Computed values

- LaRu2Si2 (space group I4/mmm), neutral La vacancy, 25-atom cell, from the pure elements: SevenNet-l3i5 (machine-learned potential) defect formation energy 4.1 eV
- SiO2 (space group P6322), neutral O vacancy (site 1 of 2), 36-atom cell, O-rich: MACE-MPA-0 (machine-learned potential) defect formation energy 5.7 eV